Calculated properties

Ni3Sn4 intermetallic [R-3m, No. 166], Ni–Sn exchange defect, charge: 0
functional: DFT-r2SCAN
energy required to interchange two atoms on nearby lattice sites: 1.90 eV

alpha-BaSn(PO4)2
functional: DFT-r2SCAN
E_hull: 0.0 meV per atom
cohesion energy: 5.49 eV per atom
crystal density: 4.34 g/cm³
ΔEf with SOC: -2.591 eV per atom
experiment: density = 4.369 g/cm³ (single crystal, 298 K, X-ray density, single-crystal X-ray diffraction)